1. Mg4Cd3O7 (space group I4/mmm): PBEsol volume per atom 11 Å³/atom
2. Ca4BiTe2Br (space group I4/mmm, tetragonal), P = 2 GPa: PBEsol0 volume per atom 30 Å³/atom
3. InGa3P2As2 (space group P3m1, trigonal): r2SCAN volume per atom 23 Å³/atom
4. Ba3Au2Zn2As4 (space group P-3m1, trigonal), under uniaxial strain of +3% in the [1-100] direction: r2SCAN+D4 volume per atom 26 Å³/atom